Fe4Co6NiPd5 (#2) was studied in HISS (remark: doubtful: it includes the strain energy of another functional's geometry), where its energy of mixing from Fe2Co3Ni3 and Fe2Co3Pd3 in the C2/m structure equals 0.818 meV/atom.